DFT results

dissociation of cyclo[C(CCH)CCHCHCHCH]* into cyclo[C(C)CCHCHCHCH]* and CH* on Ru(10-15)
functional: r2SCAN+rVV10//rev-vdW-DF2
remark: not checked against measurements
reaction energy at infinite separation of the adsorbed species: -0.43 eV

α-cristobalite SiO2(101) with 4.9 Si-H per nm², reaction Si-H* + Ru(tmm)(CO)3 → Si-Ru(CO)3(tmm·H)* (Ru(tmm)(CO)3 = tricarbonyl(trimethylenemethane)ruthenium), 1.63 nm² cell
functional: optB88-vdW//r2SCAN+rVV10
remark: not checked against measurements
adsorbed-product state energy with respect to the isolated reactants: -0.52 eV

bare (100) face of TiN, reaction MoF6 → MoF6* (between the inhibitors) at a full inhibitor layer of butylphosphonic acid (bound by BuPO3H2 → PC4H10O3* + ½ H2; 5.6 per nm²), less one molecule per cell,, cell footprint 1.78 nm²
functional: rev-vdW-DF2//r2SCAN+rVV10
remark: not checked against measurements
adsorbed-product state energy with respect to the isolated reactants: -2.25 eV

Mo(OH)Cl4(ads) → MoCl4(ads) + OH(ads) on Mo(111)
functional: optB88-vdW//rev-vdW-DF2
remark: this method puts whole depositions too far uphill
reaction energy at infinite separation of the adsorbed species: -0.01 eV

dissociation of adsorbed SiClN(CH3)2 into adsorbed N(CH3)2 and SiCl on the Si-terminated (112) surface of tetragonal WSi2
functional: optB88-vdW//rev-vdW-DF2
remark: not checked against measurements
reaction energy at infinite separation of the adsorbed species: -0.04 eV

fluorinated α-Al2O3(0001), with 5.1 terminal F and 5.1 bridging F per nm², etch step *AlF2 + HF(g) → *AlF2-F + H (on 1 O) (HF splitting its H-F bond), computational cell spanning 1.37 nm² in the surface plane
functional: rev-vdW-DF2//r2SCAN+rVV10
remark: not checked against measurements; other bonds change too; the product isn't quite the equation's
E_rxn (product minus isolated reactants): -0.37 eV

decomposition of surface-bound Ir(C2H5)(CO)3 to surface-bound Ir(C2H4)(CO)3 and hydrogen adatom on Ir(111)
functional: rev-vdW-DF2
remark: this method puts whole depositions too far uphill; a ligand is bound by another atom than usual
reaction energy at infinite separation of the adsorbed species: -0.36 eV

NiAl(110) with 4.3 Br per nm² on its terrace, etch step *AlBr + *Br → AlBr2(g) (the Al is an adatom, and takes Br from the terrace), 0.92 nm² cell
functional: r2SCAN+rVV10
remark: not checked against measurements
surface reaction energy before product desorption: -0.22 eV
ΔE_r to the lowest-energy adsorbed product found: -0.34 eV

otherwise H-covered 4H-SiC(0001) with bilayer steps, reaction F* + H* → HF(g) (recombinative desorption) at an atom of a step's edge and a top atom bonded to it (C-F and Si-H), 2.62 nm² cell
functional: rev-vdW-DF2//r2SCAN+rVV10
remark: not checked against measurements
energy change of reaction, final state = separated products: 1.37 eV
ΔE_rxn (adsorbed products, before desorption): 0.78 eV
desorption energy of the gaseous product: 0.59 eV

reaction Al(CH2CHCH2)(N(CH3)2)2* → Al(CH2CHCH2)(N(CH3)2)* + N(CH3)2* on Al/Ir-terminated IrAl(110)
functional: RPBE//rev-vdW-DF2
remark: this method puts whole depositions too far uphill
reaction energy at infinite separation of the adsorbed species: 0.25 eV

reaction Rh(cod)(Cp)* → Rh(cyclo[CCHCHCHCH])(cod)* + H* on Rh(111), cod: 1,5-cyclooctadiene
functional: rev-vdW-DF2
remark: this method puts whole depositions too far uphill
reaction energy at infinite separation of the adsorbed species: -1.94 eV

β-Si3N4(0001) surface with 6.0 NH2 and 6.0 NH groups per nm², etch step (*N)SiF3 + PF5(g) → *N(PF4) + SiF4(g) (PF5 breaking the last Si-N back bond; once the site has reacted with 2 HF; the site also has a dative bond), simulation cell with a 1.50 nm² cross-section parallel to the surface
functional: ωB97M-V//r2SCAN+rVV10
remark: not checked against measurements; other bonds change too; the reference surface relaxed to a lower form
ΔE_rxn (separated reactants → separated products): -0.11 eV

clean (10-10)-oriented AlN surface, reaction Ga(CH3)3(g) → Ga(CH3)2* + CH3* (dissociative adsorption; Ga(CH3)2 goes to the N atom and CH3 to the Al atom) at two bonded surface atoms (bare Al and bare N), cell cross-section 1.23 nm² parallel to the surface
functional: RPBE//r2SCAN+rVV10
remark: not checked against measurements
energy change on going from the separated reactants to the product: -1.20 eV

AlH2I(a) → AlH2(a) + I(a) on the Al-terminated (001) face of θ-CuAl2
functional: rev-vdW-DF2
remark: this method puts whole depositions too far uphill
reaction energy at infinite separation of the adsorbed species: -0.06 eV

Si(110) covered by a monolayer of hydrogen (one atom bound to each uppermost Si), reaction Si-H* + PH2(tBu) → Si-PH2* + isobutane (PH2(tBu) = (tert-butyl)phosphine), cell footprint 1.25 nm²
functional: rev-vdW-DF2//r2SCAN+rVV10
remark: not checked against measurements
ΔE_rxn (separated reactants → separated products): -0.64 eV

a-HfO2 (6.7 OH/nm²), reaction O-H* + HfCp(NMe2)3 → O-Hf(C5H5)(NMe2)2* + HNMe2 (HfCp(NMe2)3 = (cyclopentadienyl)tris(dimethylamido)hafnium) at a full inhibitor layer of butylamine (bound by BuNH2 + OH* → C4H10N* + H2O; 4.2 per nm²), less one molecule per cell,, cell footprint 1.19 nm²
functional: ωB97M-V//r2SCAN+rVV10
remark: not checked against measurements; a surface atom is drawn up, over an unknown barrier; one patch of a glass that a learned potential made
adsorbed-product state energy with respect to the isolated reactants: -0.22 eV

W(110) bearing 0.9 terrace Cl per nm², etch step *W + *Cl → WCl(g) (the W is an adatom, and takes Cl from the terrace), simulation cell with a 1.13 nm² cross-section parallel to the surface
functional: r2SCAN+rVV10
remark: not checked against measurements; the open-shell product is less sure
reaction energy with the separated products as the final state: 7.18 eV
product desorption energy: 6.82 eV
E_des of the product from its lowest-energy adsorbed state found: 7.13 eV

reaction Mo((CH3)3CN)2(HN(CH3)2)(N(CH3)2)N* → Mo((CH3)3CN)2(N(CH3)2)N* + HN(CH3)2* on Mo/N-terminated β-Mo2N(001)
functional: r2SCAN+rVV10//rev-vdW-DF2
remark: this method puts whole depositions too far uphill; the program warned about an electronic state
reaction energy at infinite separation of the adsorbed species: -1.49 eV

the reaction Al(N(CH3)2)3* + TiI4* → Al(N(CH3)2)3I* + TiI3* on Al-terminated Al3Ti(110)
functional: rev-vdW-DF2
remark: this method puts whole depositions too far uphill
reaction energy at infinite separation of the adsorbed species: 0.36 eV

AlClF* → AlF* + Cl* step on the Al-terminated γ-TiAl(110) slab
functional: r2SCAN+rVV10//rev-vdW-DF2
remark: this method puts whole depositions too far uphill; the slab's lower magnetic state isn't used
reaction energy at infinite separation of the adsorbed species: 0.48 eV

(111) surface of diamond covered with hydrogen except at the reaction site, reaction C2H4(g) → C2H4* (addition to dangling bonds; one C atom bonds to each site) at two neighbouring top atoms (bare C and bare C), cell cross-section 0.88 nm² parallel to the surface
functional: ωB97M-V//r2SCAN+rVV10
remark: not checked against measurements; a structure isn't fully relaxed; its electronic state is in doubt
energy change on going from the separated reactants to the product: -4.55 eV

CHCO(ads) → CH(ads) + CO(ads) on Co(0001)
functional: r2SCAN+rVV10//rev-vdW-DF2
remark: not checked against measurements
reaction energy at infinite separation of the adsorbed species: -0.01 eV

reaction SiCH3* → CH3* + Si* on Si-terminated CoSi2(111) precovered with 16.1 Si per nm², 1.12 nm² of surface per periodic cell
functional: RPBE//rev-vdW-DF2
remark: not checked against measurements
reaction energy at infinite separation of the adsorbed species: -0.15 eV

bare Cu(111) surface, reaction HfCp(NMe2)3 → Hf(C5H5)(NMe2)2* + NMe2* (HfCp(NMe2)3 = (cyclopentadienyl)tris(dimethylamido)hafnium) at a full inhibitor layer of ethanol (bound by EtOH → C2H5O* + ½ H2; 4.7 per nm²), cell footprint 1.48 nm²
functional: optB88-vdW//r2SCAN+rVV10
remark: not checked against measurements; a surface atom is drawn up, over an unknown barrier; includes a rearrangement of the surface; the inhibitors move aside, over an unknown barrier
adsorbed-product state energy with respect to the isolated reactants: -0.04 eV

MoSi2(110) surface step SiHCl3(a) → SiCl3(a) + H(a) (tetragonal phase, Mo/Si-terminated)
functional: RPBE//rev-vdW-DF2
remark: not checked against measurements
reaction energy at infinite separation of the adsorbed species: 0.16 eV

SiH3CH3* dissociation to SiH2CH3* + H* on the CoSi(100) surface exposing both Co and Si
functional: optB88-vdW//rev-vdW-DF2
remark: not checked against measurements
reaction energy at infinite separation of the adsorbed species: -0.18 eV